Simulation summary

Calculations on 4H-silicon carbide (ε_biax = -0.75% in the (0001) plane) with LDA yield a total energy per atom referenced to zero strain of 2.418 meV per atom and an average in-plane stress (σxx + σyy)/2 (tensile > 0) of -4.777 GPa.
With PBE, we obtain for Pt₃Cd₃SnSb (Pm, No. 6) (+2% biaxial strain in (100), no Poisson relaxation) a total energy per atom referenced to zero strain of 8.066 meV per atom and an average in-plane stress (σxx + σyy)/2 (tensile > 0) of 3.099 GPa.
With AM05, we obtain for TaSiC₂ (P3m1, No. 156) (ε_biax = +1% in the (0001) plane) a total energy per atom referenced to zero strain of 3.014 meV per atom and an average in-plane stress (σxx + σyy)/2 (tensile > 0) of 4.054 GPa.
With SevenNet-0 (machine-learned potential), we obtain for Ta7Co6 (R-3m) (+2.25% shear strain between [0001] and [11-20]) a total energy per atom referenced to zero strain of 0.457 meV per atom and a shearing stress (τ) of 0.442 GPa.
With PBE, we obtain for PbLi₂Sn (Fm3̄m, No. 225) (applied [110]–[001] shear of +1.5%) a total energy per atom referenced to zero strain of 0.186 meV per atom and a shearing stress (τ) of 0.274 GPa.
With PBE, we obtain for BeZnO₂ (P3m1, No. 156) (ε_biax = -1.5% in the (0001) plane) a total energy per atom referenced to zero strain of 3.705 meV per atom and an average in-plane stress (σxx + σyy)/2 (tensile > 0) of -4.136 GPa.
With PET-OMat-S (machine-learned potential), we obtain for Al₂AsSb (C222, No. 21) (under uniaxial strain of -1.5% in the [100] direction) a total energy per atom referenced to zero strain of 1.155 meV per atom and an axial stress under uniaxial loading (tensile positive) of -0.903 GPa.
Calculations on a freestanding sheet of PtZrSSe₃ (isotropic in-plane strain of +1.5%) with PBEsol yield a total energy per atom referenced to zero strain of 4.280 meV per atom and an average in-plane stress (tensile positive) of 1.242 N/m.
With PBEsol, we obtain for GaInPSb (R3m, No. 160) (under uniaxial strain of +0.8% in the [0001] direction) a total energy per atom referenced to zero strain of 0.523 meV per atom and an axial stress under uniaxial loading (tensile positive) of 0.822 GPa.
With PET-MAD-S 1.6 (machine-learned potential), we obtain for hexagonal molybdenum phosphide (ε_biax = -3% in the (0001) plane) a total energy per atom referenced to zero strain of 28.61 meV per atom and an average in-plane stress (σxx + σyy)/2 (tensile > 0) of -11.19 GPa.
Calculations on AlGa₂N₃ (Imm2, No. 44) (ε_biax = +0.5% in the (001) plane) with PET-OMat-S (machine-learned potential) yield a total energy per atom referenced to zero strain of 0.479 meV per atom and an average in-plane stress (σxx + σyy)/2 (tensile > 0) of 1.335 GPa.
With PET-MAD-S 1.6 (machine-learned potential), we obtain for Nb₄AsP₃ (C2, No. 5) (ε_biax = +0.75% in the (010) plane) a total energy per atom referenced to zero strain of 1.770 meV per atom and an average in-plane stress (σxx + σyy)/2 (tensile > 0) of 2.270 GPa.